Al10 Ti1 W1 (space group P312, trigonal) (+1.5% (0001) biaxial strain, out-of-plane dimension fixed) was studied in DFT-PBEsol (remark: doubtful), where its net magnetization equals 0.04 Bohr magnetons per atom.
Cr1 O6 Rb1 Te1 (space group P312, trigonal) (at p = 15 GPa) was studied in hybrid DFT (HSE06), where its net magnetization equals 0.11 Bohr magnetons per atom.
Co3 V1 (space group I4/mmm, tetragonal) was studied in DFT (LDA), where its net magnetization equals 0.46 Bohr magnetons per atom.
Mn1 P1 Ru1 (space group P-62m, hexagonal) was studied in optB88-vdW (remark: not the ground state), where its net magnetization equals 1.27 Bohr magnetons per atom.